Compound & Space group & Case & Method & Remark & Ionization potential [eV] & observed \\
\hline
low cristobalite (SiO$_2$) & - & (001) facet, film 5.2 angstroms in thickness & LDA & - & 8.02 & SiO2 (amorphous): ionisation energy = 9.4 eV \\
PbSe & - & 2D sheet & r2SCAN & - & 4.63 & - \\
ZrTiO$_4$ & P2$_1$2$_1$2, no. 18 & (010) facet, film 12.8 angstroms in thickness & PBE & - & 6.64 & - \\
SnBiSbTe$_4$ & R3m, no. 160 & 2D sheet, number of layers: 2 & LDA & doubtful & 4.96 & - \\